(100)-oriented F3 O1 Sb1 surface (No. 2), F-terminated, with F and F beneath, from the bulk band edges
functional: r²SCAN+rVV10
ionization potential: 10.11 eV